Calculated properties

## LaY2P3 (Immm)
r²SCAN+rVV10 results
computed electronic band gap: 0.00 eV

## Lu4FeSbO10 (Pm)
r²SCAN+U results
computed electronic band gap: 1.76 eV

## tetragonal BaKO4Sb (P4/nmm)
HSE06 results
computed electronic band gap: 3.65 eV

## Li4CaTeI4 (P3m1)
HSE06 results
computed electronic band gap: 3.70 eV